Computed values

Crystal & Symmetry & Functional & Remark & Result \\
\hline
Al3PAs2 & P3m1 & PET-OMat-S+D3(BJ) (machine-learned potential) & - & compression modulus 78 GPa \\
NaY$_2$AgSe$_4$ & P2/m & DFT (r2SCAN) & - & heat of formation -1.70 eV per atom \\
NaAlTe$_2$ & P$\bar{4}$m2 & PBEsol+D3(BJ) & - & volume 32.3 Å³/atom \\
RbSnH & P2$_1$/m & DFT (PBEsol) & without LO-TO splitting & highest optical phonon frequency at Γ 1489 cm^-1 \\